At the optB88-vdW level, the (010) face of MoTiSi2 in P2_1/m (film thickness 9.9 Å) shows an electronic density of states near the Fermi level (within about 0.2 eV) of 0.679 states/eV per atom. According to RPBE, ordered Ta0.5Nb0.5C in P-6m2 has an electronic density of states near the Fermi level (within about 0.2 eV) of 0.813 states/eV per atom and an average Fermi velocity of 3.553 10⁵ m/s. At the PBE level, the (11-20) surface of CoPtSi4 in R-3m (7.8 Å film) shows an electronic density of states near the Fermi level (within about 0.2 eV) of 0.423 states/eV per atom. At the PBEsol level, the (100) face of Ti5ZrN6 in C2/m (film thickness 19.2 Å) shows an electronic density of states near the Fermi level (within about 0.2 eV) of 0.436 states/eV per atom. According to LDA (VWN), ordered Mg0.75Cd0.25 in P6_3/mmc has an electronic density of states near the Fermi level (within about 0.2 eV) of 0.340 states/eV per atom. At the PBEsol level, the (100) face of AgTiHf in I4mm (film thickness 6.1 Å) shows an electronic density of states near the Fermi level (within about 0.2 eV) of 1.314 states/eV per atom. According to LDA (VWN), the (111) surface of La3Sn in Pm-3m (8.7 Å film) has an electronic density of states near the Fermi level (within about 0.2 eV) of 1.425 states/eV per atom. According to PBE, AuScGe in P4/nmm (remark: doubtful) has an electronic density of states near the Fermi level (within about 0.2 eV) of 0.387 states/eV per atom.